With r2SCAN+rVV10, we obtain for the ligand transfer F* + AlCl(CH3)2 → CH3* + AlFCl(CH3), which hands CH3 to a top Zr atom (originally bonded to 5 F and 3 O; already with 2 CH3 in place of as many F) on surface-fluorinated monoclinic ZrO2(-111) (F coverage: 18.0 atoms/nm²) (cell area 1.33 nm²) (remark: the starting surface has a lower form; the surface is metastable, as it has a lower form) a ΔZPE of activation from the adsorbed state of 0.02 eV, a zero-point energy correction to the transition-state energy, relative to the separated reactants of 0.07 eV and a ZPVE correction to the adsorption energy before reaction of 0.05 eV.
Calculations on an isolated Pb adatom on single-layer WS2 with rev-vdW-DF2 (remark: the same calculation in r2SCAN+rVV10 missed its lab check on metal adatoms) yield an adsorption energy relative to the free atom (negative = bound) of -0.993 eV.
With PBEsol on HSE06 geometries, we obtain for Ru on Ge's site in diamond-cubic Ge (space group Fd-3m) (at the measured lattice, charge -1, spin 1/2, about C3v symmetry, nucleus: Ge with 4 Ge at 2.44 to 2.45 Å, 7.94 Å from the atom with the most spin, mean of 3 alike) (remark: sensitive to the k-mesh; rough, as it's sensitive to the k-mesh; the isotropic part lacks core polarization) an a_iso(⁷³Ge) of -15.7 MHz and a ⁷³Ge axial hyperfine parameter b (defined by A∥ = a + 2b) of -0.25 MHz.
Calculations on an O atom (bonded to 1 In, 1 Ga and 2 Zn at 1.86 to 2.37 Å) in a-InGaZnO (In:Ga:Zn = 5:1:3) (quenched, defect-free, sample ID 6) with LAK on r2SCAN geometries (remark: such values missed their lab check; a learned potential made the glass) yield a C_Q(¹⁷O) of -3.55 MHz.
With harmonic transition-state theory on RPBE//rev-vdW-DF2, we obtain for the dissociation step *CH3OH → *CH3 + *OH on Cl/Mo(321) with 7.2 Cl atoms per nm² already on the surface (A = 1.11 nm²) a log10 kf(200 °C) in s⁻¹ of 4.9, a log10 kf(300 °C) in s⁻¹ of 6.5, a log10 kf(400 °C) in s⁻¹ of 7.7 and a log10(k_rev/s⁻¹) at 300 °C, per site at unit coverages of -5.0.
With HSE06 on r2SCAN geometries, we obtain for an In atom (neighbours O at 1.98, 2.03, 2.09 and 2.12 Å; nearest metal In at 3.22 Å; 5.45 Å from the defect) at an O vacancy (charge +1; the missing O was bonded to 2 In and 1 Zn; nearest metals In at 2.1 Å, Zn at 2.4 Å, Zn at 2.8 Å, Zn at 3.7 Å and Ga at 4.0 Å) in low-density a-InGaZnO4 (ρ = 4.75 g/cm³) (remark: not checked against measurements; a learned potential made the glass; this method's Ga and In couplings were 30 to 70% too small in two measured radicals; the isotropic part lacks core polarization; this form is never the stable one in HSE06) an isotropic ¹¹⁵In HFCC of 20.2 MHz, a ¹¹⁵In HFCC (smallest-magnitude principal component) of 17.7 MHz, a ¹¹⁵In A-tensor principal value (middle by absolute value) of 18.4 MHz and a principal hyperfine parameter Aii of ¹¹⁵In (largest in magnitude) of 24.6 MHz.
Calculations on Mg on the Hf site adjacent to S on the O site in monoclinic hafnia (charge +1, spin 1/2, on the O site with 3 Hf at a mean 2.08 Å, about C1 symmetry, nucleus: S with 1 O at 1.61 Å, 1 Mg at 2.43 Å and 2 Hf at 2.70 to 2.95 Å, part of the defect and with the most spin) with DD-PBE0 on HSE06 geometries (remark: this charge is never the stable one) yield a quadrupole coupling constant (QCC) eQV_zz/h for sulfur-33 of 52.0 MHz and a Voronoi spin population of the atom of 0.601 electrons.
With DD-r2SCAN, we obtain for S on the O site adjacent to Sn on the Si site in alpha-quartz silica (space group P3221) (total magnetic moment 1 μB for q = +3 and 0 μB for q = +2, metastable configuration at q = +3) (remark: it has rearranged away from the named sites; one charge is never the lowest (negative U); an unsure charge correction; such values missed their lab check) a Franck–Condon relaxation energy in charge state +3 after a vertical transition from charge state +2 of 1.30 eV, a Huang–Rhys factor for lattice relaxation after the charge-state change +2 → +3, evaluated in charge state +3 of 45, an effective mode energy in charge state +3, one-dimensional +3/+2 configuration coordinate of 23 meV, a Franck–Condon relaxation energy in charge state +2 after a vertical transition from charge state +3 of 1.39 eV, a Huang–Rhys factor for lattice relaxation after the charge-state change +3 → +2, evaluated in charge state +2 of 48 and an effective mode energy in charge state +2, one-dimensional +3/+2 configuration coordinate of 23 meV.
Calculations on F bound to a monovacancy in hexagonal hafnium (space group P63/mmc) (F coordinated by 3 Hf) with RPBE on rescaled r2SCAN geometries (remark: not checked against measurements) yield an interstitial F–vacancy binding energy without zero-point correction (positive = attractive) of 0.86 eV and a trapping energy of interstitial fluorine at the vacancy (positive if trapping is favourable, including r2SCAN zero-point energy) of 0.86 eV.
With optB88-vdW//rev-vdW-DF2, we obtain for N(CH3)3 loss from AlH3(N(CH3)3)* to give AlH3* + N(CH3)3* on NiAl(100) (Al-terminated) (remark: the same calculation in rev-vdW-DF2 missed its lab check) a transition-state energy relative to the adsorbed reactant of 1.02 eV and an ETS − E(gas-phase reactant) of -1.73 eV.
Calculations on the aqueous cleavage of the Si-C bond of SiF3-CH2SiH3 (a cluster model of SiC or SiCO) by water (helped by ethylenediamine) (3 further explicit waters, etchant at 1 mol/L, associative path) with r2SCAN-D4/SMD//B3LYP-D4 (remark: this method missed its lab check) yield a complexation free energy at 25 °C (reactant complex minus separated reactants) of 26.5 kJ/mol, a ΔG‡(TS1) vs. separated reactants (Si–O formation + H transfer, 25 °C) of 31.1 kJ/mol, a Gibbs energy change from the separated reactants to the first intermediate (adduct) at 25 °C of -30.8 kJ/mol, a G_rel of the second TS (H transfer and Si–O bond formation, 25 °C, zero at the isolated reactants) of 7.7 kJ/mol, a ΔG of the second intermediate vs. separated reactants (adduct, 25 °C) of -2.4 kJ/mol and a relative free energy of the third TS with respect to the separated reactants, Si-C scission and H transfer at 25 °C of 94.0 kJ/mol.
Calculations on an O atom (bonded to 2 Ga and 1 Zn; 3.23 Å from the defect) at interstitial H (charge -1; as a hydroxyl; nearest metals Zn at 2.5 Å, Ga at 2.6 Å, Ga at 2.6 Å, Zn at 2.7 Å and Zn at 2.9 Å) in amorphous Ga-Zn oxide (Ga:Zn = 1:1) with LAK on r2SCAN geometries (remark: such values missed their lab check; a learned potential made the glass; metals trap two of the electrons) yield a C_Q(¹⁷O) of 3.77 MHz.
With PBEsol ΔSCF on r2SCAN+rVV10 geometries, we obtain for a C atom (in CO; bonded to O, and to N and Si of the surface) of reacted CO (inserted into a surface Si-N bond) on amorphous Si3N4 surface with F and NH densities of 4.3 and 4.3 nm⁻², respectively (at a coverage of 0.86/nm²) (remark: its lab check passed, but had no case like this; one small patch, and a learned potential made the glass; the surface is metastable, as it has a lower form; other products may be lower; less sure, as electrons probably drifted into a level that the hole pulls down) a C 1s core ionization energy (relative to the vacuum level of the surface with no adsorbate, calibrated using one experimental peak) of 291.80 eV.
Calculations on oxygen vacancy (V_O) close to the interface between amorphous La2O3 and amorphous HfO2 (4.9 Å into the amorphous La2O3 from interface 1, site bonded to 4 La, EF at the VBM of amorphous La2O3, vs. O2 molecules) with HISS (remark: one site in one model; not converged with the cell's size; not checked against measurements) yield a formation energy, charge state +1 of 1.64 eV.
Calculations on an O atom (bonded to 2 In and 1 Ga at 1.84 to 2.32 Å) in non-crystalline In-Ga oxide of metal composition In:Ga = 2:1 (quenched, defect-free, sample ID 5) with r2SCAN with semicore states (remark: such values missed their lab check; a learned potential made the glass) yield a C_Q(¹⁷O) of 3.68 MHz.
Calculations on a short-circuited bottom SrRuO3(001) (SrO-terminated) / tetragonal P4mm PbTiO3(001) / top Pd(001) capacitor (17 cation planes thick, ending in TiO2, cubic perovskite SrRuO3 and fcc Pd strained to fit the film, abrupt single-domain model, polarized toward the top interface) with LDA on r2SCAN+rVV10 geometries (remark: the same calculation in HSE06 missed its lab check; sensitive to spin; a band edge is near the Fermi level in r2SCAN+rVV10, so carriers may spill into the film) yield an n-type SBH (polarization away from the interface) of 1.06 eV, a conduction-band offset from the electrode Fermi level (P toward the interface) of -0.09 eV, a hole injection barrier at the electrode from which the polarization points away of 0.45 eV and a hole barrier height for polarization directed toward the interface of 1.60 eV.
Calculations on RuO4 adsorbate on the (110) face of chlorinated rutile TiO2, 2.6 terminal Cl/nm² and 2.6 bridging Cl/nm² (undissociated, 0.87 molecules/nm²) with r2SCAN+rVV10 yield a surface preparation energy (distortion to the adsorption geometry) of 0.12 eV, an adsorbate strain energy (distortion/interaction analysis) of 0.04 eV, an interaction term of the adsorption energy, with adsorbate and surface in their deformed geometries of -1.35 eV, a nonlocal dispersion component of E_ads of -0.46 eV, a change in zero-point energy upon adsorption of 0.03 eV and a harmonic wavenumber of the highest-frequency adsorbate mode of 996 cm-1.
With r2SCAN, we obtain for an O atom (bonded to 1 In and 2 Ga; 3.89 Å from the defect) at an O vacancy with two H 3.9 and 4.1 Å away (charge 0; as two H on metals; the missing O was bonded to 3 Ga; the metals nearest to the vacant site are Ga at 2.1 Å, Ga at 2.1 Å, Ga at 2.8 Å, Ga at 2.9 Å and Ga at 2.9 Å) in non-crystalline In-Ga oxide of metal composition In:Ga = 1:5 (remark: such values missed their lab check; a learned potential made the glass; includes a lasting rearrangement of the glass) a C_Q(¹⁷O) of 6.22 MHz and a quadrupolar asymmetry parameter ηQ of 0.30.
Calculations on HBr on clean Si(111)-(2×2) with adatoms and rest atoms (undissociated, 0.65 molecules/nm²) with rev-vdW-DF2//r2SCAN+rVV10 (remark: the same calculation in r2SCAN+rVV10 missed its lab check; at best metastable, as a reacted form is lower in r2SCAN+rVV10) yield an energy of adsorption, negative when adsorption is favorable of -0.41 eV.
Calculations on an ordered monolayer of the amine C18H39N (R-NH2 → RNH2*, R = octadecyl) on clean rutile SnO2(110) with optB88-vdW on rev-vdW-DF2 geometries (remark: not checked against measurements; sensitive to the slab's thickness; a small difference, which magnifies errors; at one density or more, not every molecule is bonded to the surface) yield a ΔE per added molecule (3.11 → 4.66 molecules/nm², ΔE < 0 favorable) of -2.3 eV.
Calculations on a bilayer of H-MoSeTe (Se-Mo-Te from the bottom) midway between AbA BaB and AbA CbC stacking (sites lettered from the bottom, anions in capitals) with optB86b-vdW (remark: not checked against measurements) yield a potential step ΔV (upper minus lower vacuum) of 1273.2 mV.
With detailed balance with unit sticking on RPBE//rev-vdW-DF2, we obtain for CH3OH adsorbed on Si-terminated HfSi(210) (axes b < c < a) (remark: the same calculation in rev-vdW-DF2 missed its lab check on binding energies) a log10 k_des (s⁻¹) at 200 °C of 10.3, a log10 k_des (s⁻¹) at 300 °C of 11.2 and a log10 k_des (s⁻¹) at 400 °C of 11.9.
Calculations on a Zn atom (bonded to 4 O; 3.90 Å from the defect) at an O vacancy holding two H (charge +2; as one H on metal and a hydroxyl; the missing O was bonded to 4 Zn; nearest metals Zn at 1.9 Å, Zn at 1.9 Å, Zn at 2.3 Å, Zn at 2.9 Å and Zn at 3.1 Å) in non-crystalline Ga-Zn oxide of metal composition Ga:Zn = 1:5 with LAK on r2SCAN geometries (remark: such values missed their lab check; a learned potential made the glass) yield a QCC C_Q for Zn-67 of -42.6 MHz.
With r2SCAN+rVV10, we obtain for the 8-formula-unit perovskite SrHfO3 cell containing 2 Gd in place of Sr and 1 vacant Sr site (most stable of the arrangements considered, mechanically free, symmetry Pm, pseudocubic a, b, c from shortest to longest) (remark: this method missed its lab check) a frequency of the soft mode polarized along a of 85 cm-1, a soft TO mode frequency for E ∥ b of 206 cm-1, a soft-mode wavenumber along c of 266 cm-1, a Δε_soft/ε_ion along a of 0.19, a soft-mode dielectric strength normalised to the sum over all polar phonons (E ∥ b) of 0.21 and a fraction of the c-axis ionic permittivity due to the soft mode of 0.21.
Calculations on Ca on the Ga site adjacent to In on the Ga site in gallium nitride (charge +1, spin 1, about Cs symmetry, nucleus: Ga with 4 N at 1.93 to 1.95 Å, 4.67 Å from the atom with the most spin, mean of 2 alike) with r2SCAN on HSE06 geometries (remark: the sign means little, as η is near 1) yield a ⁶⁹Ga quadrupole coupling constant of 3.66 MHz.
With RPBE, we obtain for cubic gallium antimonide (space group F-43m) ([110] tensile deformation with full transverse and shear relaxation) a true axial stress σt under 1% tensile strain of 0.68 GPa, a true axial stress σt under 2.5% tensile strain of 1.65 GPa, a true axial stress σt under 5% tensile strain of 3.07 GPa, a true axial stress σt under 7.5% tensile strain of 4.24 GPa, a true axial stress σt under 10% tensile strain of 5.25 GPa and a true axial stress σt under 12.5% tensile strain of 6.06 GPa.
With RPBE on rescaled PBEsol geometries, we obtain for the step along [010] on the (100) surface of W (space group Im-3m) (unreconstructed, one layer high, from the vicinal (701) surface with terraces 11.1 Å wide) (remark: rough, as it depends on the slab's thickness; such dipoles came out smaller than the few measured ones) a step dipole per period along the edge (positive values lower the work function) of 0.021 D.
With HSE06, we obtain for Ag on the Al site in aluminum nitride (charge state +1, total spin 3/2, approximate point group C3v) a total spin population on the Ag atoms of 0.56 electrons, a total spin population on the Al atoms of 0.04 electrons and a total spin population on the N atoms of 2.40 electrons.
With LDA on PBEsol geometries, we obtain for amorphous Ru65Ti35 (melt-quenched) (remark: one sample is partly crystalline; a learned potential made the glass) a density of states at the Fermi level of 0.90 states/(eV atom).
With r2SCAN with half a core hole, we obtain for an O atom (neighbours Ga at 1.85 Å (which has 5 O), In at 2.05 Å (5 O), In at 2.12 Å (5 O); 2.39 Å from the defect) at an O vacancy (charge +2; the missing O was bonded to 3 In and 1 Ga; nearest metals In at 2.2 Å, Ga at 2.2 Å, In at 2.3 Å, In at 2.5 Å and In at 3.3 Å) in non-crystalline In-Ga oxide of metal composition In:Ga = 3:1 (1 eV smearing, energy calibration from the experimental ZnO peak position) (remark: not checked against measurements; a learned potential made the glass; the structure isn't a minimum in HSE06) an O K-edge XANES peak height (absolute cross section, peak 1 of 4) of 0.93 Mb, an oxygen K-edge photoabsorption cross section at peak 2 of 4 of 0.80 Mb, an O K-edge NEXAFS cross section at the 3rd of 4 maxima of 0.73 Mb and an O K-edge absorption cross section at the 4th of 4 peaks of 0.70 Mb.
Calculations on SiICH3* → SiCH3* + I* on the Mo/Si-terminated (110) surface of tetragonal MoSi2 with harmonic transition-state theory on r2SCAN+rVV10//rev-vdW-DF2 (remark: the same calculation in rev-vdW-DF2 missed its lab check on barriers; the saddle has no imaginary mode on a rigid slab) yield a log10 kf(200 °C) in s⁻¹ of 12.4, a log10 kf(300 °C) in s⁻¹ of 12.4, a log10 kf(400 °C) in s⁻¹ of 12.4 and a log10(k_rev/s⁻¹) at 300 °C, per site at unit coverages of 6.7.
Calculations on the gas-phase oxidative addition Rh(hfac)(CO)2 + CH3OH → RhH(CH3O)(hfac)(CO)2 (hfac: hexafluoroacetylacetonate) with r2SCAN-D4//ωB97X-D3(BJ) (remark: the same calculation in ωB97M-V missed its lab check on activation energies) yield an enthalpy of activation at 298 K (singlet pathway, from separated reactants) of 141.4 kJ/mol.